DFT results

According to r2SCAN, MgCu₂In in P6₃/mmc, #194 has a lattice constant a of 4.386 Å and a lattice constant c of 7.905 Å. At the r2SCAN level, TiPdGe in P-6m2 shows a lattice constant a of 4.283 Å, a lattice constant c of 2.903 Å, a density of 8.171 g/cm³, a mean distance to the nearest neighbour of 2.604 Å and a shortest distance between two atoms of 2.473 Å.